First-principles data

[M06-2X] ordered Mg0.75Cd0.25S [P-43m]: computed largest gap near EF = 5.952 eV, computed HOMO-LUMO gap = 5.952 eV
[SCAN] antifluorite Na2Se: computed largest gap near EF = 2.630 eV, computed HOMO-LUMO gap = 2.630 eV
[HSE] Li2PdTeO6 [R3], neutral Te-on-Pd antisite, 40-atom cell: computed largest gap near EF = 2.292 eV, computed HOMO-LUMO gap = 2.292 eV
[DFT-LDA] IrLiNa2Cl6 [R3], Hg-for-Na substitution (Hg_Na) (site 1 of 2), site fraction 1/8: computed largest gap near EF = 1.293 eV, computed HOMO-LUMO gap = 0.021 eV